1. dissociation of adsorbed HCOOH into adsorbed HCOO and H on CO-precovered Ru(10-15) (8.9 CO per nm²), in-plane cell area 1.35 nm²: harmonic transition-state theory on optB88-vdW//rev-vdW-DF2 (remark: the same calculation in rev-vdW-DF2 missed its lab check on clean surfaces' barriers; the layer rearranges into a higher form than its reference, and a lower one may exist; the search may have missed a lower arrangement of the layer) log10 k_fwd (s⁻¹) at 200 °C 9.2, log10 k_fwd (s⁻¹) at 300 °C 9.8, log10 k_fwd (s⁻¹) at 400 °C 10.2